NiPd<sub>5</sub>(10-10) (R32, rhombohedral), 6.7 Å film; r²SCAN (remark: doubtful); spin polarization near the Fermi level -59.48 %
ZnBe<sub>3</sub>Se<sub>4</sub> (P-43m, cubic), substitutional Bi on the Se site (Bi<sub>Se</sub>), 1 in 32; PBEsol; energy of substitution 3.63 eV
Ir<sub>4</sub>PdTi<sub>11</sub> (Cc, monoclinic), far pair; HSEsol; near-Fermi-level density of states (DOS, window half-width ≈ 0.4 eV) 0.790 states/eV per atom
Al<sub>7</sub>Sr<sub>2</sub>Si (P-4m2, tetragonal); rMS-RPBEl; near-Fermi-level density of states (DOS, window half-width ≈ 0.4 eV) 0.278 states/eV per atom
Ag<sub>2</sub>Pt(100) (P2/m, monoclinic), 13.8 Å film; r2SCAN+SOC; electron work function 4.76 eV
RbGeFBr<sub>2</sub> (P2<sub>1</sub>/m, monoclinic), substitutional Bi on the Ge site (Bi<sub>Ge</sub>), 1 in 6; r2SCAN+D3(BJ)-ATM; net spin magnetization integrated over the cell 1 μB; maximum spin magnetic moment on a single atom 0.134 μB
Al<sub>2</sub>AuSc<sub>3</sub>, (110) slab, about 10 Å thick, with Zn for the outermost Al; HSE06; computed electronic band gap 0.00 eV
PdNb<sub>2</sub>(101) (I4/mcm, tetragonal), 4.0 Å film; AM05 (remark: doubtful: it includes the strain energy of another functional's geometry); surface energy 2.29 J m⁻²
Sc<sub>8</sub>SiAs<sub>3</sub>Te<sub>4</sub> (R-3m, rhombohedral), neutral As vacancy (V<sub>As</sub>), 32-atom cell; HSEsol; near-Fermi-level density of states (DOS, window half-width ≈ 0.4 eV) 0.364 states/eV per atom
Ni<sub>11</sub>YSi (C2/m, monoclinic); r2SCAN+rVV10; near-Fermi-level density of states (DOS, window half-width ≈ 0.4 eV) 0.995 states/eV per atom; spin polarization near the Fermi level -57.58 %; maximum spin magnetic moment on a single atom 0.665 μB
WSSe, substitutional Sb on the W site (Sb<sub>W</sub>) (next to 4 S and 2 Se) in a sheet, 12.5% Sb; HSE06; computed largest energy gap near the Fermi level 0.622 eV; computed electronic gap between occupied and empty levels 0.000 eV
Al<sub>8</sub>C<sub>3</sub>N<sub>4</sub> (R-3m, rhombohedral), substitutional Sb on the Al site (Sb<sub>Al</sub>) (next to 3 C), 1 in 24; r²SCAN; energy of substitution 4.24 eV
AuK<sub>5</sub>Cl<sub>4</sub>(010) (C2/m, monoclinic), 8.9 Å film; PET-OMat-S+D3(BJ) (machine-learned potential); surface energy 0.34 J m⁻²
Fe2Ir4GaAl (P4/mmm), Ag substituting for Ir, 1 in 16; LDA; near-Fermi-level density of states (DOS, window half-width ≈ 0.4 eV) 0.839 states/eV per atom; spin polarization near the Fermi level -56.60 %; net spin magnetization integrated over the cell 31.26 μB; maximum spin magnetic moment on a single atom 2.937 μB
ZrHfS<sub>3</sub>Se (C2/m, monoclinic), freestanding sheet, 2 layers; HSEsol; computed electronic band gap 1.48 eV
V<sub>3</sub>TiO<sub>8</sub> (P1, triclinic), substitutional Al on the vanadium site (Al<sub>V</sub>) (site 1 of 3), 1 in 9; r²SCAN; net spin magnetization integrated over the cell 7 μB; maximum spin magnetic moment on a single atom 1.097 μB
Nb<sub>3</sub>S<sub>4</sub> (P6<sub>3</sub>/m, hexagonal), substitutional Br on the S site (Br<sub>S</sub>) (6-fold site), 12.5% Br; r2SCAN+rVV10+SOC; near-Fermi-level density of states (DOS, window half-width ≈ 0.4 eV) 0.319 states/eV per atom
In<sub>2</sub>Ni<sub>5</sub>Co (I4/mmm, tetragonal); SevenNet-0 (machine-learned potential); transverse acoustic velocity v<sub>T</sub> in polycrystalline form 2.339 km/s; elastic Debye temperature θ<sub>D</sub> 332.6 K
CuGdO<sub>3</sub> (Pnma, orthorhombic); r²SCAN; V/N 11.6 Å³ per atom
Cu<sub>8</sub>Pt(001) (I4/mmm, tetragonal), 7.3 Å film; mBEEF; computed electronic band gap 0.00 eV
SnAgSc(11-20) (P-6m2, hexagonal), 11.7 Å film; PBEsol; surface energy 1.21 J m⁻²
Fe12PtPd3 (Im-3m), Cu substituting for Pd, 1 in 6; PET-OMat-S (machine-learned potential); energy of substitution 0.34 eV
Pd<sub>5</sub>Ti<sub>3</sub> (P4/mmm, tetragonal), substitutional Cd on the Pd site (Cd<sub>Pd</sub>) (next to 2 Pd and 8 Ti), 1 in 20; PBEsol; energy of substitution 1.06 eV
Pt<sub>3</sub>TiHf (Cmcm, orthorhombic); MACE-MPA-0 (machine-learned potential); ΔH<sub>f</sub> -1.01 eV/atom